Within r²SCAN, ScMgMo [P4/nmm] is found to have a phonon-limited resistivity at 300 K along the best direction in r2SCAN, with any correction for spin-orbit coupling of 16.99 μΩ cm.

PrZnGa₃ intermetallic [I4mm] was studied in r²SCAN, where its phonon-limited resistivity at 300 K along the best direction in r2SCAN, with any correction for spin-orbit coupling equals 16.98 μΩ cm.

Within r²SCAN, rock-salt ScAs [Fm-3m] is found to have a phonon-limited resistivity at 300 K along the best direction in r2SCAN, with any correction for spin-orbit coupling of 18.33 μΩ cm and a product of density and phonon-limited resistivity at 300 K of 88.9 μΩ cm g/cm³.

Within r²SCAN, CaLaCu4 [Imm2] (spin-orbit: if heavy) is found to have a phonon-limited resistivity at 300 K along the best direction in r2SCAN, with any correction for spin-orbit coupling of 23.74 μΩ cm, a ratio of the highest to the lowest resistivity by direction in r2SCAN, with any correction for spin-orbit coupling of 1.98, a phonon-limited resistivity at 77 K by Ziman's formula in r2SCAN, with any correction for spin-orbit coupling of 6.78 μΩ cm, a rise of the phonon-limited resistivity with temperature at 300 K in r2SCAN, with any correction for spin-orbit coupling of 0.346 % per K, a Drude lifetime of the electrons at 300 K in r2SCAN, with any correction for spin-orbit coupling of 9.3 fs and a plasma energy in r2SCAN, with any correction for spin-orbit coupling of 3.96 eV.

the lanthanum zinc nitride La₃ZnN [Pnma] was studied in r²SCAN, where its phonon-limited resistivity at 300 K along the best direction in r2SCAN, with any correction for spin-orbit coupling equals 121.23 μΩ cm.

Within r²SCAN, the zirconium niobium boride ZrNbB₂ [Amm2] is found to have a phonon-limited resistivity at 300 K along the best direction in r2SCAN, with any correction for spin-orbit coupling of 7.93 μΩ cm.